Relaxed structures from a DFT study of CH3CH2OH adsorbed on Ir(111) precovered with 2.5 Me-amd per nm²

They can include metastable forms and reference structures, such as a clean host or a free molecule. Learned potentials proposed many of the starting structures, and made any amorphous part.

A slab (C18H42Ir150N8O), relaxed in rev-vdW-DF2 with the first 100 atoms held:
219
Lattice="13.643 0 0 -6.8215 11.8152 0 0 0 30" pbc="T T F"
Ir 1.364 0.788 6
Ir 4.093 0.788 6
Ir 6.821 0.788 6
Ir 9.55 0.788 6
Ir 12.279 0.788 6
Ir 0 3.151 6
Ir 2.729 3.151 6
Ir 5.457 3.151 6
Ir 8.186 3.151 6
Ir 10.914 3.151 6
Ir -1.364 5.514 6
Ir 1.364 5.514 6
Ir 4.093 5.514 6
Ir 6.822 5.514 6
Ir 9.55 5.514 6
Ir -2.729 7.877 6
Ir 0 7.877 6
Ir 2.729 7.877 6
Ir 5.457 7.877 6
Ir 8.186 7.877 6
Ir -4.093 10.24 6
Ir -1.364 10.24 6
Ir 1.364 10.24 6
Ir 4.093 10.24 6
Ir 6.822 10.24 6
Ir 0 0 8.228
Ir 2.729 0 8.228
Ir 5.457 0 8.228
Ir 8.186 0 8.228
Ir 10.914 0 8.228
Ir -1.364 2.363 8.228
Ir 1.364 2.363 8.228
Ir 4.093 2.363 8.228
Ir 6.822 2.363 8.228
Ir 9.55 2.363 8.228
Ir -2.729 4.726 8.228
Ir 0 4.726 8.228
Ir 2.729 4.726 8.228
Ir 5.457 4.726 8.228
Ir 8.186 4.726 8.228
Ir -4.093 7.089 8.228
Ir -1.364 7.089 8.228
Ir 1.364 7.089 8.228
Ir 4.093 7.089 8.228
Ir 6.821 7.089 8.228
Ir -5.457 9.452 8.228
Ir -2.729 9.452 8.228
Ir 0 9.452 8.228
Ir 2.729 9.452 8.228
Ir 5.457 9.452 8.228
Ir 0 1.575 10.456
Ir 2.729 1.575 10.456
Ir 5.457 1.575 10.456
Ir 8.186 1.575 10.456
Ir 10.914 1.575 10.456
Ir -1.364 3.938 10.456
Ir 1.364 3.938 10.456
Ir 4.093 3.938 10.456
Ir 6.822 3.938 10.456
Ir 9.55 3.938 10.456
Ir -2.729 6.301 10.456
Ir 0 6.301 10.456
Ir 2.729 6.301 10.456
Ir 5.457 6.301 10.456
Ir 8.186 6.301 10.456
Ir -4.093 8.665 10.456
Ir -1.364 8.665 10.456
Ir 1.364 8.665 10.456
Ir 4.093 8.665 10.456
Ir 6.821 8.665 10.456
Ir -5.457 11.027 10.456
Ir -2.729 11.027 10.456
Ir 0 11.027 10.456
Ir 2.729 11.027 10.456
Ir 5.457 11.027 10.456
Ir 1.364 0.788 12.684
Ir 4.093 0.788 12.684
Ir 6.821 0.788 12.684
Ir 9.55 0.788 12.684
Ir 12.279 0.788 12.684
Ir 0 3.151 12.684
Ir 2.729 3.151 12.684
Ir 5.457 3.151 12.684
Ir 8.186 3.151 12.684
Ir 10.914 3.151 12.684
Ir -1.364 5.514 12.684
Ir 1.364 5.514 12.684
Ir 4.093 5.514 12.684
Ir 6.822 5.514 12.684
Ir 9.55 5.514 12.684
Ir -2.729 7.877 12.684
Ir 0 7.877 12.684
Ir 2.729 7.877 12.684
Ir 5.457 7.877 12.684
Ir 8.186 7.877 12.684
Ir -4.093 10.24 12.684
Ir -1.364 10.24 12.684
Ir 1.364 10.24 12.684
Ir 4.093 10.24 12.684
Ir 6.822 10.24 12.684
Ir 0.003 0.001 14.878
Ir 5.462 0.004 14.908
Ir 1.364 2.382 14.916
Ir 4.112 2.353 14.923
Ir 6.812 2.354 14.912
Ir 9.565 2.353 14.912
Ir 12.269 2.35 14.914
Ir -2.729 4.729 14.882
Ir 0.002 4.722 14.909
Ir 2.708 4.712 14.917
Ir 5.458 4.726 14.881
Ir 8.185 4.742 14.909
Ir -1.351 7.078 14.918
Ir 1.35 7.074 14.917
Ir 4.09 7.09 14.885
Ir 6.824 7.091 14.923
Ir 9.539 7.081 14.913
Ir 0.007 9.449 14.885
Ir 5.47 9.442 14.919
Ir 8.176 9.442 14.914
Ir -2.725 9.47 14.913
Ir 2.738 9.471 14.917
Ir -4.073 11.805 14.912
Ir 1.382 11.808 14.914
Ir 4.092 11.813 14.908
Ir -1.4 3.935 17.049
Ir -4.058 8.666 17.049
Ir 0.003 1.554 17.068
Ir 2.7 1.577 17.052
Ir 8.17 1.593 17.051
Ir 9.548 3.939 17.058
Ir 4.103 3.954 17.067
Ir 6.81 3.953 17.059
Ir -2.729 6.293 17.067
Ir 2.763 6.322 17.073
Ir 5.422 6.281 17.07
Ir -1.355 8.672 17.062
Ir 1.367 8.658 17.066
Ir 4.095 8.651 17.069
Ir -5.469 11.045 17.062
Ir 0.016 11.001 17.051
Ir 5.487 11.026 17.052
Ir 5.452 1.577 17.198
Ir 10.901 1.576 17.2
Ir 1.364 3.942 17.191
Ir 0 6.298 17.202
Ir 8.193 6.314 17.204
Ir 6.835 8.665 17.194
Ir -2.729 11.033 17.198
Ir 2.719 11.033 17.199
N 5.477 1.345 19.246
N 10.846 1.4 19.248
N 1.24 4.066 19.24
N -2.635 11.208 19.248
N 2.787 11.226 19.25
N 0.059 6.086 19.25
N 8.123 6.502 19.257
N 6.984 8.546 19.25
H 2.715 2.597 19.438
H 11.614 3.334 19.436
H -4.153 9.793 19.439
H 1.26 9.814 19.441
H 6.323 3.242 19.466
H 8.765 4.525 19.469
H -0.627 8.047 19.452
H 5.555 10.053 19.463
H 2.663 6.905 19.595
C 4.945 0.295 19.883
C 10.312 0.352 19.888
C 0.551 5.014 19.886
H 4.783 7.254 19.935
C 7.665 7.588 19.891
C 6.277 2.292 20.019
C 11.522 2.421 20.043
C 1.879 3.009 20.023
H 4.402 4.791 20.045
C 6.407 9.642 20.029
H 7.32 1.935 20.14
C 8.77 5.459 20.051
C -0.553 7.136 20.063
C -3.341 10.212 20.051
C 2.068 10.237 20.056
H 1.183 2.172 20.224
H 7.129 10.468 20.174
H -1.097 2.105 20.321
H 9.829 5.704 20.264
H -2.682 9.372 20.342
H -1.583 6.867 20.369
H 2.711 9.394 20.363
O 2.82 6.961 20.569
C 4.226 6.814 20.783
H 1.607 10.695 20.948
H 5.836 2.496 21.008
H 10.958 2.674 20.957
H 2.287 3.393 20.971
H 8.239 5.275 21
C 4.631 5.359 20.962
H 0.057 7.363 20.953
H 6.03 9.3 21.005
H -3.787 10.658 20.957
H 5.716 5.277 21.143
C 5.236 0.108 21.357
C 10.536 0.216 21.381
C 0.309 4.878 21.372
C 7.963 7.75 21.368
H 6.264 0.416 21.584
H -0.67 5.29 21.641
H 8.943 7.319 21.609
H -1.69 10.874 21.649
H 11.525 0.6 21.656
H 0.327 3.828 21.682
H 4.466 7.398 21.691
H 7.985 8.806 21.651
H 3.662 10.982 21.688
H 4.097 4.903 21.811
H 1.08 5.427 21.936
H 4.561 0.708 21.99
H 9.786 0.778 21.963
H 7.211 7.245 21.997

A slab (C18H42Ir150N8O), relaxed in rev-vdW-DF2 with the first 100 atoms held:
219
Lattice="13.643 0 0 -6.8215 11.8152 0 0 0 30" pbc="T T F"
Ir 1.364 0.788 6
Ir 4.093 0.788 6
Ir 6.821 0.788 6
Ir 9.55 0.788 6
Ir 12.279 0.788 6
Ir 0 3.151 6
Ir 2.729 3.151 6
Ir 5.457 3.151 6
Ir 8.186 3.151 6
Ir 10.914 3.151 6
Ir -1.364 5.514 6
Ir 1.364 5.514 6
Ir 4.093 5.514 6
Ir 6.822 5.514 6
Ir 9.55 5.514 6
Ir -2.729 7.877 6
Ir 0 7.877 6
Ir 2.729 7.877 6
Ir 5.457 7.877 6
Ir 8.186 7.877 6
Ir -4.093 10.24 6
Ir -1.364 10.24 6
Ir 1.364 10.24 6
Ir 4.093 10.24 6
Ir 6.822 10.24 6
Ir 0 0 8.228
Ir 2.729 0 8.228
Ir 5.457 0 8.228
Ir 8.186 0 8.228
Ir 10.914 0 8.228
Ir -1.364 2.363 8.228
Ir 1.364 2.363 8.228
Ir 4.093 2.363 8.228
Ir 6.822 2.363 8.228
Ir 9.55 2.363 8.228
Ir -2.729 4.726 8.228
Ir 0 4.726 8.228
Ir 2.729 4.726 8.228
Ir 5.457 4.726 8.228
Ir 8.186 4.726 8.228
Ir -4.093 7.089 8.228
Ir -1.364 7.089 8.228
Ir 1.364 7.089 8.228
Ir 4.093 7.089 8.228
Ir 6.821 7.089 8.228
Ir -5.457 9.452 8.228
Ir -2.729 9.452 8.228
Ir 0 9.452 8.228
Ir 2.729 9.452 8.228
Ir 5.457 9.452 8.228
Ir 0 1.575 10.456
Ir 2.729 1.575 10.456
Ir 5.457 1.575 10.456
Ir 8.186 1.575 10.456
Ir 10.914 1.575 10.456
Ir -1.364 3.938 10.456
Ir 1.364 3.938 10.456
Ir 4.093 3.938 10.456
Ir 6.822 3.938 10.456
Ir 9.55 3.938 10.456
Ir -2.729 6.301 10.456
Ir 0 6.301 10.456
Ir 2.729 6.301 10.456
Ir 5.457 6.301 10.456
Ir 8.186 6.301 10.456
Ir -4.093 8.665 10.456
Ir -1.364 8.665 10.456
Ir 1.364 8.665 10.456
Ir 4.093 8.665 10.456
Ir 6.821 8.665 10.456
Ir -5.457 11.027 10.456
Ir -2.729 11.027 10.456
Ir 0 11.027 10.456
Ir 2.729 11.027 10.456
Ir 5.457 11.027 10.456
Ir 1.364 0.788 12.684
Ir 4.093 0.788 12.684
Ir 6.821 0.788 12.684
Ir 9.55 0.788 12.684
Ir 12.279 0.788 12.684
Ir 0 3.151 12.684
Ir 2.729 3.151 12.684
Ir 5.457 3.151 12.684
Ir 8.186 3.151 12.684
Ir 10.914 3.151 12.684
Ir -1.364 5.514 12.684
Ir 1.364 5.514 12.684
Ir 4.093 5.514 12.684
Ir 6.822 5.514 12.684
Ir 9.55 5.514 12.684
Ir -2.729 7.877 12.684
Ir 0 7.877 12.684
Ir 2.729 7.877 12.684
Ir 5.457 7.877 12.684
Ir 8.186 7.877 12.684
Ir -4.093 10.24 12.684
Ir -1.364 10.24 12.684
Ir 1.364 10.24 12.684
Ir 4.093 10.24 12.684
Ir 6.822 10.24 12.684
Ir 0.002 0.002 14.918
Ir -1.341 2.348 14.921
Ir 4.08 2.351 14.906
Ir 6.822 2.381 14.905
Ir 9.555 2.366 14.884
Ir -2.728 4.726 14.883
Ir 0.006 4.72 14.882
Ir 2.73 4.721 14.879
Ir 5.462 4.724 14.907
Ir 8.17 4.717 14.919
Ir -1.362 7.092 14.884
Ir 1.37 7.11 14.92
Ir 4.104 7.075 14.917
Ir 6.81 7.073 14.912
Ir 9.546 7.094 14.881
Ir 0.018 9.447 14.919
Ir 2.726 9.448 14.907
Ir 5.461 9.447 14.877
Ir -5.453 9.469 14.915
Ir -2.728 9.478 14.912
Ir -1.378 11.807 14.906
Ir 1.38 11.806 14.911
Ir 4.08 11.804 14.915
Ir 1.367 2.334 14.96
Ir -4.109 11.806 14.969
Ir 5.498 1.597 17.045
Ir 4.07 3.946 17.047
Ir 4.116 8.655 17.05
Ir 8.201 1.583 17.056
Ir 10.903 1.593 17.059
Ir 9.572 3.942 17.071
Ir -1.376 3.957 17.066
Ir 1.358 3.973 17.067
Ir -2.724 6.305 17.078
Ir -0.009 6.285 17.067
Ir 2.721 6.282 17.069
Ir 8.23 6.326 17.063
Ir -4.084 8.639 17.062
Ir -1.377 8.644 17.053
Ir 6.81 8.656 17.058
Ir 5.421 10.99 17.052
Ir -0.012 11.052 17.052
Ir -0.015 1.573 17.193
Ir 2.784 1.598 17.193
Ir 6.839 3.953 17.198
Ir 5.464 6.299 17.193
Ir 1.351 8.662 17.194
Ir -5.514 11.007 17.197
Ir -2.708 11.038 17.189
Ir 2.71 11.024 17.203
N -0.021 1.362 19.246
N 3.106 1.53 19.238
N 5.545 6.126 19.247
N 1.444 8.807 19.247
N -5.794 11.081 19.237
N -2.67 11.249 19.236
N 6.706 4.093 19.25
N 2.635 10.823 19.25
H 8.116 2.566 19.448
H -0.026 7.332 19.447
H 4.856 8.089 19.446
H -4.626 9.36 19.447
H 10.16 0.961 19.453
H 1.948 3.258 19.458
H -0.526 3.385 19.467
H -1.811 5.653 19.492
H -2.074 9.258 19.476
C 0.38 0.251 19.874
C 3.789 0.561 19.86
C 6.026 5.053 19.887
H 9.493 6.962 19.926
C 2.135 9.756 19.887
C 10.115 0.037 20.048
C -0.608 2.447 20.033
C 2.736 2.72 20.002
C 7.309 3.021 20.041
H 10.002 4.53 20.028
C 4.892 7.163 20.041
C 0.791 7.765 20.039
C -5.404 9.902 20.004
C -1.984 10.217 20.011
H 3.588 3.419 20.103
H 7.39 9.201 20.13
H -0.903 10.435 20.108
H 11.958 2.284 20.222
H 6.58 2.22 20.265
H 1.483 6.936 20.282
H 3.847 6.887 20.283
H 4.333 11.567 20.291
O -1.86 5.522 20.471
C 10.427 5.213 20.792
C 9.562 6.461 20.905
H 9.566 0.257 20.98
H 2.346 2.467 21.002
H -0.089 2.599 20.992
H 7.752 3.397 20.978
H 5.441 7.376 20.974
H 0.351 8.161 20.968
H -2.427 10.086 21.012
H -4.996 10.161 20.995
H 8.538 6.203 21.223
C 0.077 0.076 21.349
C 4.204 0.744 21.307
C 5.755 4.915 21.372
C 2.385 9.613 21.374
H 5.202 0.319 21.471
H 4.241 1.801 21.584
H 4.758 5.302 21.616
H -3.65 7.164 21.636
H 3.373 10.011 21.637
H 6.602 10.855 21.557
H 12.907 0.731 21.673
H 5.793 3.867 21.686
H 2.353 8.562 21.678
H 10.455 4.669 21.753
H 3.513 0.236 22.001
H 0.958 0.298 21.975
H 6.486 5.474 21.979
H 1.636 10.159 21.972

A slab (C18H42Ir150N8O), relaxed in rev-vdW-DF2 with the first 100 atoms held:
219
Lattice="13.643 0 0 -6.8215 11.8152 0 0 0 30" pbc="T T F"
Ir 1.364 0.788 6
Ir 4.093 0.788 6
Ir 6.821 0.788 6
Ir 9.55 0.788 6
Ir 12.279 0.788 6
Ir 0 3.151 6
Ir 2.729 3.151 6
Ir 5.457 3.151 6
Ir 8.186 3.151 6
Ir 10.914 3.151 6
Ir -1.364 5.514 6
Ir 1.364 5.514 6
Ir 4.093 5.514 6
Ir 6.822 5.514 6
Ir 9.55 5.514 6
Ir -2.729 7.877 6
Ir 0 7.877 6
Ir 2.729 7.877 6
Ir 5.457 7.877 6
Ir 8.186 7.877 6
Ir -4.093 10.24 6
Ir -1.364 10.24 6
Ir 1.364 10.24 6
Ir 4.093 10.24 6
Ir 6.822 10.24 6
Ir 0 0 8.228
Ir 2.729 0 8.228
Ir 5.457 0 8.228
Ir 8.186 0 8.228
Ir 10.914 0 8.228
Ir -1.364 2.363 8.228
Ir 1.364 2.363 8.228
Ir 4.093 2.363 8.228
Ir 6.822 2.363 8.228
Ir 9.55 2.363 8.228
Ir -2.729 4.726 8.228
Ir 0 4.726 8.228
Ir 2.729 4.726 8.228
Ir 5.457 4.726 8.228
Ir 8.186 4.726 8.228
Ir -4.093 7.089 8.228
Ir -1.364 7.089 8.228
Ir 1.364 7.089 8.228
Ir 4.093 7.089 8.228
Ir 6.821 7.089 8.228
Ir -5.457 9.452 8.228
Ir -2.729 9.452 8.228
Ir 0 9.452 8.228
Ir 2.729 9.452 8.228
Ir 5.457 9.452 8.228
Ir 0 1.575 10.456
Ir 2.729 1.575 10.456
Ir 5.457 1.575 10.456
Ir 8.186 1.575 10.456
Ir 10.914 1.575 10.456
Ir -1.364 3.938 10.456
Ir 1.364 3.938 10.456
Ir 4.093 3.938 10.456
Ir 6.822 3.938 10.456
Ir 9.55 3.938 10.456
Ir -2.729 6.301 10.456
Ir 0 6.301 10.456
Ir 2.729 6.301 10.456
Ir 5.457 6.301 10.456
Ir 8.186 6.301 10.456
Ir -4.093 8.665 10.456
Ir -1.364 8.665 10.456
Ir 1.364 8.665 10.456
Ir 4.093 8.665 10.456
Ir 6.821 8.665 10.456
Ir -5.457 11.027 10.456
Ir -2.729 11.027 10.456
Ir 0 11.027 10.456
Ir 2.729 11.027 10.456
Ir 5.457 11.027 10.456
Ir 1.364 0.788 12.684
Ir 4.093 0.788 12.684
Ir 6.821 0.788 12.684
Ir 9.55 0.788 12.684
Ir 12.279 0.788 12.684
Ir 0 3.151 12.684
Ir 2.729 3.151 12.684
Ir 5.457 3.151 12.684
Ir 8.186 3.151 12.684
Ir 10.914 3.151 12.684
Ir -1.364 5.514 12.684
Ir 1.364 5.514 12.684
Ir 4.093 5.514 12.684
Ir 6.822 5.514 12.684
Ir 9.55 5.514 12.684
Ir -2.729 7.877 12.684
Ir 0 7.877 12.684
Ir 2.729 7.877 12.684
Ir 5.457 7.877 12.684
Ir 8.186 7.877 12.684
Ir -4.093 10.24 12.684
Ir -1.364 10.24 12.684
Ir 1.364 10.24 12.684
Ir 4.093 10.24 12.684
Ir 6.822 10.24 12.684
Ir 0.003 0.001 14.878
Ir 5.461 0.004 14.908
Ir 1.364 2.382 14.916
Ir 4.111 2.353 14.923
Ir 6.812 2.354 14.912
Ir 9.565 2.353 14.912
Ir 12.269 2.35 14.914
Ir -2.729 4.729 14.882
Ir 0.002 4.723 14.909
Ir 2.707 4.712 14.917
Ir 5.458 4.726 14.881
Ir 8.185 4.742 14.909
Ir -1.351 7.078 14.917
Ir 1.349 7.074 14.917
Ir 4.09 7.09 14.885
Ir 6.824 7.091 14.923
Ir 9.539 7.082 14.913
Ir 0.006 9.449 14.885
Ir 5.47 9.442 14.919
Ir 8.176 9.442 14.914
Ir -2.725 9.47 14.913
Ir 2.738 9.472 14.918
Ir -4.073 11.806 14.912
Ir 1.382 11.808 14.914
Ir 4.092 11.813 14.908
Ir -1.4 3.935 17.049
Ir -4.058 8.667 17.049
Ir 0.003 1.554 17.068
Ir 2.7 1.578 17.052
Ir 8.169 1.594 17.052
Ir 9.548 3.94 17.058
Ir 4.103 3.955 17.067
Ir 6.81 3.953 17.059
Ir -2.729 6.293 17.067
Ir 2.763 6.322 17.073
Ir 5.422 6.281 17.07
Ir -1.355 8.673 17.062
Ir 1.367 8.658 17.066
Ir 4.095 8.651 17.07
Ir -5.469 11.046 17.062
Ir 0.016 11.002 17.051
Ir 5.486 11.026 17.052
Ir 5.452 1.578 17.198
Ir 10.901 1.576 17.199
Ir 1.364 3.943 17.191
Ir -0.001 6.298 17.202
Ir 8.192 6.315 17.204
Ir 6.835 8.666 17.194
Ir -2.729 11.034 17.199
Ir 2.719 11.034 17.2
N 5.471 1.351 19.246
N 10.849 1.399 19.247
N 1.242 4.069 19.24
N 6.986 8.549 19.25
N -2.633 11.209 19.249
N 2.781 11.231 19.25
N 0.055 6.086 19.25
N 8.122 6.502 19.258
H 2.721 2.603 19.438
H 11.629 3.329 19.435
H -4.14 9.78 19.438
H 1.242 9.833 19.441
H 6.31 3.251 19.462
H 8.757 4.523 19.471
H -0.636 8.045 19.451
H 5.564 10.061 19.464
H 2.652 6.912 19.596
C 4.94 0.301 19.884
C 10.31 0.354 19.888
C 0.551 5.016 19.886
H 4.769 7.282 19.934
C 7.667 7.59 19.891
C 6.26 2.305 20.022
C 11.534 2.415 20.042
C 1.885 3.015 20.025
H 4.408 4.816 20.04
C 6.415 9.648 20.027
C 8.766 5.458 20.052
C -0.561 7.133 20.062
C -3.335 10.209 20.052
C 2.051 10.251 20.057
H 7.302 1.951 20.156
H 1.192 2.178 20.23
H 7.141 10.472 20.169
H -1.087 2.094 20.316
H 9.826 5.699 20.262
H -2.67 9.376 20.349
H -1.591 6.861 20.364
H 2.685 9.404 20.37
O 2.81 6.97 20.571
C 4.218 6.836 20.782
H 1.59 10.717 20.945
H 5.807 2.516 21.004
H 10.973 2.671 20.958
H 2.296 3.402 20.97
H 8.236 5.277 21.002
C 4.636 5.385 20.957
H 0.045 7.362 20.953
H 6.04 9.31 21.006
H -3.788 10.655 20.954
H 5.723 5.31 21.133
C 5.224 0.119 21.36
C 10.534 0.218 21.38
C 0.311 4.88 21.372
C 7.969 7.753 21.367
H 6.245 0.443 21.595
H -0.67 5.289 21.642
H 8.947 7.32 21.606
H 7.996 8.811 21.647
H 11.528 0.59 21.654
H 0.332 3.83 21.684
H 4.454 7.42 21.691
H -1.689 10.884 21.653
H 3.647 10.985 21.69
H 4.11 4.922 21.808
H 1.081 5.432 21.935
H 4.534 0.709 21.987
H 9.792 0.79 21.963
H 7.216 7.254 21.999

A slab (C18H42Ir150N8O), relaxed in rev-vdW-DF2 with the first 100 atoms held:
219
Lattice="13.643 0 0 -6.8215 11.8152 0 0 0 30" pbc="T T F"
Ir 1.364 0.788 6
Ir 4.093 0.788 6
Ir 6.821 0.788 6
Ir 9.55 0.788 6
Ir 12.279 0.788 6
Ir 0 3.151 6
Ir 2.729 3.151 6
Ir 5.457 3.151 6
Ir 8.186 3.151 6
Ir 10.914 3.151 6
Ir -1.364 5.514 6
Ir 1.364 5.514 6
Ir 4.093 5.514 6
Ir 6.822 5.514 6
Ir 9.55 5.514 6
Ir -2.729 7.877 6
Ir 0 7.877 6
Ir 2.729 7.877 6
Ir 5.457 7.877 6
Ir 8.186 7.877 6
Ir -4.093 10.24 6
Ir -1.364 10.24 6
Ir 1.364 10.24 6
Ir 4.093 10.24 6
Ir 6.822 10.24 6
Ir 0 0 8.228
Ir 2.729 0 8.228
Ir 5.457 0 8.228
Ir 8.186 0 8.228
Ir 10.914 0 8.228
Ir -1.364 2.363 8.228
Ir 1.364 2.363 8.228
Ir 4.093 2.363 8.228
Ir 6.822 2.363 8.228
Ir 9.55 2.363 8.228
Ir -2.729 4.726 8.228
Ir 0 4.726 8.228
Ir 2.729 4.726 8.228
Ir 5.457 4.726 8.228
Ir 8.186 4.726 8.228
Ir -4.093 7.089 8.228
Ir -1.364 7.089 8.228
Ir 1.364 7.089 8.228
Ir 4.093 7.089 8.228
Ir 6.821 7.089 8.228
Ir -5.457 9.452 8.228
Ir -2.729 9.452 8.228
Ir 0 9.452 8.228
Ir 2.729 9.452 8.228
Ir 5.457 9.452 8.228
Ir 0 1.575 10.456
Ir 2.729 1.575 10.456
Ir 5.457 1.575 10.456
Ir 8.186 1.575 10.456
Ir 10.914 1.575 10.456
Ir -1.364 3.938 10.456
Ir 1.364 3.938 10.456
Ir 4.093 3.938 10.456
Ir 6.822 3.938 10.456
Ir 9.55 3.938 10.456
Ir -2.729 6.301 10.456
Ir 0 6.301 10.456
Ir 2.729 6.301 10.456
Ir 5.457 6.301 10.456
Ir 8.186 6.301 10.456
Ir -4.093 8.665 10.456
Ir -1.364 8.665 10.456
Ir 1.364 8.665 10.456
Ir 4.093 8.665 10.456
Ir 6.821 8.665 10.456
Ir -5.457 11.027 10.456
Ir -2.729 11.027 10.456
Ir 0 11.027 10.456
Ir 2.729 11.027 10.456
Ir 5.457 11.027 10.456
Ir 1.364 0.788 12.684
Ir 4.093 0.788 12.684
Ir 6.821 0.788 12.684
Ir 9.55 0.788 12.684
Ir 12.279 0.788 12.684
Ir 0 3.151 12.684
Ir 2.729 3.151 12.684
Ir 5.457 3.151 12.684
Ir 8.186 3.151 12.684
Ir 10.914 3.151 12.684
Ir -1.364 5.514 12.684
Ir 1.364 5.514 12.684
Ir 4.093 5.514 12.684
Ir 6.822 5.514 12.684
Ir 9.55 5.514 12.684
Ir -2.729 7.877 12.684
Ir 0 7.877 12.684
Ir 2.729 7.877 12.684
Ir 5.457 7.877 12.684
Ir 8.186 7.877 12.684
Ir -4.093 10.24 12.684
Ir -1.364 10.24 12.684
Ir 1.364 10.24 12.684
Ir 4.093 10.24 12.684
Ir 6.822 10.24 12.684
Ir 10.914 0.001 14.912
Ir -1.36 2.365 14.883
Ir 1.368 2.379 14.918
Ir 4.092 2.36 14.886
Ir 6.828 2.357 14.881
Ir 9.551 2.38 14.916
Ir 0.018 4.718 14.912
Ir 2.729 4.727 14.913
Ir 5.46 4.726 14.884
Ir 8.188 4.726 14.922
Ir 10.901 4.72 14.911
Ir -1.365 7.109 14.908
Ir 1.385 7.08 14.911
Ir 4.082 7.08 14.913
Ir 6.832 7.079 14.913
Ir 9.537 7.078 14.913
Ir -2.726 9.449 14.912
Ir -0.016 9.443 14.915
Ir -5.456 9.451 14.884
Ir 2.732 9.471 14.91
Ir 5.457 9.468 14.911
Ir -4.081 11.806 14.919
Ir -1.38 11.805 14.915
Ir 1.383 11.807 14.917
Ir 6.808 11.809 14.916
Ir -0.025 6.309 17.044
Ir -0.007 1.576 17.065
Ir 2.732 1.58 17.064
Ir 5.462 1.587 17.076
Ir 8.173 1.583 17.068
Ir 10.93 1.605 17.052
Ir -1.365 3.936 17.064
Ir 4.124 3.915 17.066
Ir 6.789 3.91 17.071
Ir -2.703 6.318 17.055
Ir 5.456 6.283 17.062
Ir 4.101 8.637 17.05
Ir -4.128 8.658 17.06
Ir 1.367 8.665 17.051
Ir 6.822 8.667 17.058
Ir -5.456 11.022 17.061
Ir 0.019 11.056 17.053
Ir 1.359 3.949 17.207
Ir 9.555 3.954 17.199
Ir 2.724 6.296 17.198
Ir 8.186 6.298 17.198
Ir -1.357 8.677 17.196
Ir -2.729 11.03 17.202
Ir 2.731 11.022 17.193
Ir 5.453 11.023 17.208
N 9.519 4.144 19.25
N 2.618 6.165 19.248
N -1.457 8.819 19.247
N 2.907 10.987 19.248
N 1.439 4.142 19.259
N 8.333 6.161 19.251
N -2.642 10.839 19.254
N 5.25 11.024 19.26
H 3.46 0.978 19.45
H 0.197 2.467 19.41
H -0.044 7.289 19.428
H 3.465 8.075 19.38
H 0.866 10.546 19.399
H 7.302 10.683 19.435
H 10.176 2.176 19.483
H 4.398 3.328 19.484
H 6.914 7.678 19.465
H 6.391 4.141 19.87
C 2.059 5.139 19.902
C 9.052 5.226 19.884
C -2.137 9.777 19.89
C 4.074 11.079 19.897
C 10.232 3.132 20.027
C 3.256 7.218 20.037
C 7.74 7.236 20.044
C -0.832 7.758 20.036
C 1.684 10.899 20.047
C 3.548 0.069 20.06
H 6.492 1.66 20.075
C 0.813 3.097 20.068
H 11.303 3.385 20.137
C 6.466 11.013 20.07
H 8.467 8.046 20.248
H -1.557 6.962 20.298
H 8.205 0.067 20.448
H -0.104 0.206 20.45
H -4.294 11.596 20.374
H 1.571 2.45 20.547
O 4.495 3.499 20.455
H 4.221 6.874 20.456
C 5.891 3.633 20.72
H 0.153 3.521 20.847
H 4.148 0.326 20.947
H 2.604 7.572 20.855
H 1.79 10.179 20.878
H 6.388 10.315 20.921
C 6.551 2.288 20.98
H 9.785 2.985 21.023
H 7.324 6.86 20.994
H -0.364 8.149 20.955
H 7.617 2.417 21.233
C 2.105 5.121 21.413
C 9.382 5.415 21.35
C -2.361 9.645 21.383
C 4.064 11.266 21.4
H 5.98 4.29 21.605
H 10.379 5.014 21.573
H 9.383 6.478 21.615
H 11.745 0.049 21.724
H -2.373 8.593 21.686
H -3.32 10.09 21.671
H 3.154 11.78 21.726
H 6.054 1.764 21.812
H 2.122 4.096 21.793
H 1.226 5.639 21.836
H 3.009 5.613 21.783
H 4.111 10.299 21.93
H 8.659 4.904 22.007
H -1.571 10.154 21.96
